Compound	Symmetry	System	Method	Result
Ag2CuO	C2/m	-	HSE	calculated electronic band gap 0.00 eV
AgBC4N4	P-43m	-	PET-MAD-S 1.6 (machine-learned potential)	incompressibility 42 GPa
Al3GaIn2P6	Pm	V_{Al}× (site 1 of 3), relative to the pure elements, supercell of 24 atoms	r²SCAN	formation enthalpy 5.16 eV
Cr2CaSrO8	I-4m2	-	r2SCAN+rVV10	directional harmonic mean hole mass ⟨1/m_h*⟩⁻¹ 4.785 m₀